Simulation summary

Task: estimate the transition-state theory with Eckart tunneling on PW6B95-D3(BJ)//ωB97X-D3(BJ) result for the gas-phase reaction Al(CH3)ClI + HI → AlClI2 + CH4 (remark: the same calculation in ωB97M-V missed its lab check on rates).
Answer: log10 of the rate constant in cm³ molecule⁻¹ s⁻¹ (100 °C, high-pressure limit) -16.7, log10 of the rate constant in cm³ molecule⁻¹ s⁻¹ (200 °C, high-pressure limit) -16.2, log10 of the rate constant in cm³ molecule⁻¹ s⁻¹ (300 °C, high-pressure limit) -15.8 and log10 of the rate constant in cm³ molecule⁻¹ s⁻¹ (400 °C, high-pressure limit) -15.4

Q: What does transition-state theory with Eckart tunneling on PBE0-D3(BJ)//ωB97X-D3(BJ) give for the gas-phase reaction Ta(CH3O)I4 + CH3OH → Ta(CH3O)2I3 + HI (remark: the same calculation in ωB97M-V missed its lab check on rates)?
A: The log10 of the rate constant in cm³ molecule⁻¹ s⁻¹ (100 °C, high-pressure limit) is -14.0, the log10 of the rate constant in cm³ molecule⁻¹ s⁻¹ (200 °C, high-pressure limit) is -14.2, the log10 of the rate constant in cm³ molecule⁻¹ s⁻¹ (300 °C, high-pressure limit) is -14.3 and the log10 of the rate constant in cm³ molecule⁻¹ s⁻¹ (400 °C, high-pressure limit) is -14.3.